First-principles data

compound & case & theory & remark & result \\
\hline
reaction Ni(CH2CHCH2)(Cp)* → Ni(CH2CHCH2)* + (Cp)* on Ni-terminated δ-Ni2Si(100) (axes b < a < c) & - & RPBE//rev-vdW-DF2 & this method puts whole depositions too far uphill & surface reaction energy ΔE, each adsorbate in its own cell -0.21 eV \\
the reaction Me-amd* + N2H4* → HMe-amd* + NH2NH* on Ru(10-11) & HMe-amd: N,N'-dimethylacetamidine, Me-amd: N,N'-dimethylacetamidinate & r²SCAN+rVV10//rev-vdW-DF2 & not checked against measurements & surface reaction energy ΔE, each adsorbate in its own cell -0.44 eV \\
clean (110) facet of Mo & reaction Ru(tmm)(CO)3 → Ru(tmm)(CO)2* + CO* (Ru(tmm)(CO)3 = tricarbonyl(trimethylenemethane)ruthenium) at a full inhibitor layer of butanal (bound by butanal → C4H7O* + ½ H2; 5.9 per nm²), less one molecule per cell,, A = 1.54 nm² per cell & rev-vdW-DF2//r²SCAN+rVV10 & not checked against measurements; a spectator ligand has slipped on or left its metal; the inhibitors move aside, over an unknown barrier & reaction energy to the adsorbed products, relative to the separated reactants 0.44 eV \\
SiO* + * → O* + Si* on Ir(111), with * a surface site & - & r²SCAN+rVV10//rev-vdW-DF2 & not checked against measurements & surface reaction energy ΔE, each adsorbate in its own cell 0.46 eV \\
*SiIN(CH$_3$)$_2$ → *SiN(CH$_3$)$_2$ + *I on NbSi$_2$(10$\bar{1}$2) (Si-terminated) & - & rev-vdW-DF2 & not checked against measurements & surface reaction energy ΔE, each adsorbate in its own cell -0.44 eV \\
the reaction SiF2N(CH3)2* → SiFN(CH3)2* + F* on Si-terminated IrSi(011) (axes b < a < c) & - & r²SCAN+rVV10//rev-vdW-DF2 & not checked against measurements & surface reaction energy ΔE, each adsorbate in its own cell -0.21 eV \\
HfO$_2$(001) in the monoclinic phase, hydroxylated with 7.6 bridge-site OH per nm² & etch step *Hf + *OH + HCl(g) + H2O(g) → *Hf-Cl + H2O(g) + H2O(g) (HCl turning OH into H2O, with H2O as the proton's relay), surface area of 1.06 nm² per cell & rev-vdW-DF2//r²SCAN+rVV10 & not checked against measurements & reaction energy at infinite separation of both reactants and products 0.20 eV; reaction energy from the separated reactants to the separated products, at the best site found 0.08 eV; reaction energy from the separated reactants to the adsorbed products, before desorption -1.58 eV \\
H-covered Si(111) with one adatom bound to each topmost Si & etch step (*Si)GeCl3 → *SiCl + GeCl2(g) (GeCl2 leaving), simulation cell of 1.15 nm² & rev-vdW-DF2//r²SCAN+rVV10 & not checked against measurements & reaction energy (to the adsorbed products, before desorption) 0.21 eV \\
loss of one H atom from adsorbed CH$_2$CHCHCH to the N/Ti-terminated TiN(100) surface, leaving CHCHCHCH* and H* & - & RPBE//rev-vdW-DF2 & not checked against measurements & surface reaction energy ΔE, each adsorbate in its own cell 0.93 eV \\
CH$_2$CH$_2$OH(ads) → CH$_2$CHOH(ads) + H(ads) on the Rh(111) surface & - & RPBE//rev-vdW-DF2 & not checked against measurements & surface reaction energy ΔE, each adsorbate in its own cell -0.11 eV \\
(110) surface of NiAl with 4.3 terrace Cl per nm² & etch step *NiCl + *Cl → NiCl2(g) (the Ni is an adatom, and takes Cl from the terrace), surface area of 0.92 nm² per cell & r²SCAN+rVV10 & not checked against measurements; the open-shell product is less sure & net reaction energy after product desorption 2.66 eV; product desorption energy from the most stable adsorption geometry found 3.03 eV \\
Al(CH$_3$CH(CH$_2$)CH$_3$)* → Al* + CH$_3$CH(CH$_2$)CH$_3$* on Al-terminated Al$_3$Ti(110) & - & r²SCAN+rVV10//rev-vdW-DF2 & this method puts whole depositions too far uphill & surface reaction energy ΔE, each adsorbate in its own cell 0.63 eV \\
CHCHCHCCH* → CHCHCCH* + CH* on the Si-terminated (10$\bar{1}$1) surface of hexagonal MoSi$_2$ & - & optB88-vdW//rev-vdW-DF2 & not checked against measurements & surface reaction energy ΔE, each adsorbate in its own cell -0.16 eV \\
otherwise clean Si(001) 2×1 surface with one C atom in the nearest equivalent outermost-layer site not bonded to the site & reaction SiH2* → SiH* + H* (decomposition of an adsorbed fragment; the group's H moves to a surface Si atom that is two bonds from its site) bridging the two atoms of one dimer (Si and Si), A = 2.36 nm² per surface cell & HSE06-D3(BJ)//r²SCAN+rVV10 & not checked against measurements; the path was followed in a higher electronic state & energy change of the reaction 0.13 eV \\
β-Si3N4(0001) with 6.0 NH2 and 6.0 NH per nm² & etch step (*N)2HfF2 + HCl(g) → (*N)HfClF2 + *NH (HCl breaking the Hf-N back bond; once the site has reacted with 1 HF; Hf in place of the reacting Si atom; the site also has a dative bond to *NH; the site also has a dative bond to *NH2), 1.50 nm² cell & rev-vdW-DF2//r²SCAN+rVV10 & not checked against measurements; other bonds change too & ΔE$_{rxn}$ (separated reactants → product, best site found) -1.16 eV \\
Cu(111) with 4.6×10¹⁴ Br/cm² on its terrace & etch step *CuBr + *Br → CuBr2(g) (the Cu is an adatom, and takes Br from the terrace), surface area of 0.88 nm² per cell & r²SCAN+rVV10 & not checked against measurements & energy change of the surface reaction up to the adsorbed products, without desorption -0.36 eV; ΔE$_{rxn}$ with the product adsorbed in its lowest-energy form found -0.53 eV \\